Calculated properties

Compound, Space group, System, Theory, Remark, Result
4H-CSi, "P6₃mc, hexagonal", "F–F complex (Fᵢ–F_C), 4H polytype, charge 0, on the C site with 4 Si at 1.89 Å, atom: Si with 1 F at 1.74 Å and 3 C at 1.83 to 1.85 Å, 1.7 Å from the defect", DFT-r2SCAN, -, ground-state partial charge on silicon from Bader analysis 2.78 e; Si Bader charge variation ΔQ with respect to the perfect lattice 0.04 e
"Si(100)-(2×1), with one H on each dimer atom", -, "surface Si atom (bonded to 3 Si, and to Hf of the adsorbate; 0.1 Å above the adsorbate-free surface's top heavy atom) beside the adsorbed product of the step Si-H* + HfI4 → Si-HfI3* + HI, coverage 0.85 per nm²", r²SCAN on r²SCAN+rVV10 geometries, the product may have lower forms, "Bader effective charge of silicon in the ground state -0.27 e; Bader charge on Si in the core-hole state, including the charge of the hole -1.39 e"